DFT results

Task: estimate the r2SCAN result for an unsupported (110) film with a thickness of 0.88 nm, made of Os2Al3 [I4/mmm] (4 atomic layers, 300 K, current along [1-10]) (remark: not checked against measurements).
Answer: ballistic conductance per width (Fermi level shifted by -0.2 eV) 7.19 G₀/nm, ballistic conductance per width (Fermi level shifted by -0.1 eV) 8.46 G₀/nm, ballistic conductance per width (Fermi level shifted by +0.1 eV) 5.94 G₀/nm and ballistic conductance per width (Fermi level shifted by +0.2 eV) 4.93 G₀/nm

Task: estimate the rev-vdW-DF2 result for the reaction SiH2F* → SiHF* + H* on Ni/Si-terminated NiSi(010) (axes b < a < c) (remark: not checked against measurements; a bond is so stretched that an adsorbate may be little more than its pieces).
Answer: reaction energy (each species adsorbed separately) -0.54 eV